{"formula": "Mn8Sn", "sg": "I4/mmm", "case": "+1% uniaxial strain along [001]", "xc": "r2SCAN", "average strain perpendicular to the loading direction [%]": -0.373}
{"formula": "NbW3Mo", "sg": "Fmm2", "case": "+2% uniaxial strain along [010]", "xc": "r2SCAN", "longest center-to-vertex distance in the Mo coordination polyhedron [Å]": 2.793, "average strain perpendicular to the loading direction [%]": -0.600}
{"formula": "tetragonal Cu8Pd", "sg": "I4/mmm, No. 139", "case": "uniaxial strain ε = +2.4% along [001]", "xc": "MS2", "remark": "doubtful: the k-mesh, or the interpolation on it, may be too coarse", "N(E) within ~0.2 eV of EF [states/eV per atom]": 0.284}
{"formula": "Al2PAs", "sg": "P3m1", "xc": "PBEsol", "lowest Γ-point phonon frequency excluding acoustic modes (imaginary reported as negative) [1/cm]": 59.81}
{"formula": "Ti4CoCu8Al3", "sg": "P4/mmm", "case": "+1.6% biaxial strain in the (001) plane", "xc": "EAM (force field)", "remark": "doubtful: it relaxed to a cell whose proportions differ from the given one's by over 8%", "atomic volume [Å3/atom]": 14.3}
{"formula": "orthorhombic Au2Cu", "sg": "Cmmm, No. 65", "xc": "r2SCAN", "formation energy per atom [eV/atom]": -0.03}
{"formula": "orthorhombic Ca2LaPb3PdPt2", "sg": "Amm2, No. 38", "xc": "PBEsol", "N(E) within ~0.2 eV of EF [states/eV per atom]": 0.557}
{"formula": "monoclinic AsPTa", "sg": "P2/c, No. 13", "case": "uniaxial strain ε = +0.8% along [010]", "xc": "PET-MAD-S 1.6 (machine-learned potential)", "ΔE vs. the undeformed cell [meV/atom]": 0.512, "uniaxial tensile stress (negative in compression) [GPa]": 1.203}